{"compound": "IrPd2Sc3Sn3", "space_group": "#189", "method": "r2SCAN meta-GGA", "remark": "metallic, and in good metals electrons carry most of the heat", "bulk modulus divided by modulus of rigidity": 2.37, "longitudinal acoustic velocity [km s⁻¹]": 4.70, "transverse wave speed c_T [km s⁻¹]": 2.44, "average acoustic velocity [km s⁻¹]": 2.73, "T_Debye [K]": 303, "minimum lattice thermal conductivity [W m⁻¹ K⁻¹]": 0.74}
{"compound": "CuIrNi2Sc4", "space_group": "#166", "method": "r2SCAN meta-GGA", "remark": "metallic, and in good metals electrons carry most of the heat", "bulk modulus divided by modulus of rigidity": 2.18, "longitudinal acoustic velocity [km s⁻¹]": 5.28, "transverse wave speed c_T [km s⁻¹]": 2.82, "average acoustic velocity [km s⁻¹]": 3.15, "T_Debye [K]": 370, "minimum lattice thermal conductivity [W m⁻¹ K⁻¹]": 0.95}
{"compound": "NbMoPd6", "space_group": "Pmm2", "method": "r2SCAN meta-GGA", "remark": "metallic, and in good metals electrons carry most of the heat", "bulk modulus divided by modulus of rigidity": 2.87, "longitudinal acoustic velocity [km s⁻¹]": 5.33, "transverse wave speed c_T [km s⁻¹]": 2.60, "average acoustic velocity [km s⁻¹]": 2.92, "T_Debye [K]": 352, "minimum lattice thermal conductivity [W m⁻¹ K⁻¹]": 0.96}
{"compound": "Cu2ScCrO4", "space_group": "P-3m1", "method": "r2SCAN+U", "bulk modulus divided by modulus of rigidity": 2.90, "longitudinal acoustic velocity [km s⁻¹]": 6.83, "transverse wave speed c_T [km s⁻¹]": 3.32, "average acoustic velocity [km s⁻¹]": 3.73, "T_Debye [K]": 487, "minimum lattice thermal conductivity [W m⁻¹ K⁻¹]": 1.4}